Calculated properties

1. asymmetric 48.6° grain boundary (2 -5 0)/(-14 -1 8) (Σ87) in L12 Al3Sc: PBEsol (remark: not checked against measurements) excess energy of the grain boundary per unit area 1.2 J m⁻²
2. the (31-44) twin boundary in hcp Zr: RPBE (remark: the same calculation in r2SCAN missed its lab check; a lower structure may exist; may depend on the cell's size; the boundary is a wide layer) excess energy of the grain boundary per unit area 0.668 J m⁻²
3. Σ51 (1 1 10)[1-10] symmetric tilt grain boundary in bcc Mo: PBEsol (remark: the same calculation in r2SCAN missed its lab check) excess energy of the grain boundary per unit area 1.772 J m⁻²
4. asymmetric 46.4° grain boundary (12 -11 5)/(16 -3 -5) (Σ29) in fcc Al: PBEsol (remark: not checked against measurements; a lower structure may exist; sensitive to the k-points) excess energy of the grain boundary per unit area 0.53 J m⁻²
5. [111] asymmetric tilt GB, 49.1°, (0 1 -1)/(-4 5 -1), in fcc Cu: r²SCAN (remark: not checked against measurements) excess energy of the grain boundary per unit area 0.97 J m⁻²
6. Σ41 (443)[1-10] symmetric tilt grain boundary in fcc Ir: r²SCAN (remark: this method missed its lab check; a lower structure may exist) excess energy of the grain boundary per unit area 1.471 J m⁻², Vxs/A 0.22 Å
7. the Σ3 (441)/(225)[1-10] asymmetric tilt grain boundary in rock-salt MgO: PBEsol (remark: not checked against measurements) excess energy of the grain boundary per unit area 1.660 J m⁻²
8. (111) TB in monoclinic ZrO2: r²SCAN (remark: not checked against measurements) excess energy of the grain boundary per unit area 0.974 J m⁻², boundary excess volume Vxs per unit area 0.11 Å
9. the Σ5 (430)/(100)[001] asymmetric tilt grain boundary in bcc W: RPBE (remark: the same calculation in r2SCAN missed its lab check) excess energy of the grain boundary per unit area 2.519 J m⁻²
10. Ta grain boundary (bcc, Σ17, symmetric tilt, plane (334), axis [1-10]): RPBE (remark: the same calculation in r2SCAN missed its lab check; a lower structure may exist; may depend on the cell's size) excess energy of the grain boundary per unit area 1.302 J m⁻²
11. the asymmetric 38° grain boundary (-1 0 -2)/(-3 0 -1) in C54 TiSi2, with a the shortest axis and c the longest: RPBE (remark: not checked against measurements) excess energy of the grain boundary per unit area 1.22 J m⁻²
12. Σ19 (532)[-111] symmetric tilt grain boundary in diamond-cubic Si: r²SCAN (remark: not checked against measurements) excess energy of the grain boundary per unit area 0.885 J m⁻², boundary excess volume Vxs per unit area 0.13 Å
13. 60° (-9 3 4)/(-5 -1 20) asymmetric grain boundary in C11b MoSi2: RPBE (remark: not checked against measurements; a lower structure may exist) excess energy of the grain boundary per unit area 1.52 J m⁻²
14. the asymmetric 82° grain boundary (-5 5 -6)/(2 1 -1) in θ-CuAl2: RPBE (remark: not checked against measurements; sensitive to the k-points) excess energy of the grain boundary per unit area 0.27 J m⁻²
15. [1-100] symmetric tilt grain boundary with (22-45) boundary plane in hcp Ru: RPBE (remark: the same calculation in r2SCAN missed its lab check) excess energy of the grain boundary per unit area 1.822 J m⁻²
16. Σ = 17 symmetrical [001] tilt boundary on the (410) plane in f.c.c. silver: PBEsol (remark: the same calculation in r2SCAN missed its lab check) excess energy of the grain boundary per unit area 0.671 J m⁻²
17. the Σ43 (335)[1-10] symmetric tilt grain boundary in rock-salt HfN: RPBE (remark: not checked against measurements) excess energy of the grain boundary per unit area 1.631 J m⁻²
18. (50-52) twin boundary in WC-type MoP: RPBE (remark: not checked against measurements; a lower structure may exist; may depend on the cell's size) excess energy of the grain boundary per unit area 1.513 J m⁻²
19. Σ3 (112)[1-10] symmetric tilt grain boundary in CsCl-type RhAl: PBEsol (remark: not checked against measurements) excess energy of the grain boundary per unit area 0.606 J m⁻²
20. the (22-43)[1-100] symmetric tilt grain boundary in hcp Hf: PBEsol (remark: the same calculation in r2SCAN missed its lab check) excess energy of the grain boundary per unit area 0.822 J m⁻²
21. Σ35 (513)[11-2] symmetric tilt grain boundary in diamond-cubic Ge: PBEsol (remark: not checked against measurements) excess energy of the grain boundary per unit area 0.323 J m⁻²
22. the (31-43) twin boundary in hcp Re: r²SCAN (remark: this method missed its lab check) excess energy of the grain boundary per unit area 1.615 J m⁻², Vxs/A 0.21 Å
23. the Σ37 (750)[001] symmetric tilt grain boundary in bcc Nb: PBEsol (remark: the same calculation in r2SCAN missed its lab check) excess energy of the grain boundary per unit area 0.868 J m⁻²
24. the asymmetric 74° grain boundary (-2 -8 5)/(6 -2 9) in L10 TiAl: PBEsol (remark: not checked against measurements; a lower structure may exist; sensitive to the k-points) excess energy of the grain boundary per unit area 0.8 J m⁻²